Simulation summary

Sn$_4$H$_8$N$_2$S$_2$ (C2/c) | r²SCAN+rVV10 | bulk elastic modulus: 10 GPa
InNbTaSi (P$\bar{3}$m1) | MACE-MPA-0 (machine-learned potential) | bulk elastic modulus: 123 GPa
BeCd$_2$S$_2$Se (Imm2) | DFT-PBEsol | bulk elastic modulus: 66 GPa
In3Al5PAs7 (R3m) | MACE-MPA-0 (machine-learned potential) | bulk elastic modulus: 69 GPa